{"formula": "Cu4CoSnSiS7", "sg": "P1", "xc": "r2SCANh", "remark": "not the ground state; doubtful: it includes the strain energy of another functional's geometry", "formation energy referenced to the C2 phases of Cu4CoSi2S7 and Cu4CoSn2S7 [meV atom⁻¹]": 2.523}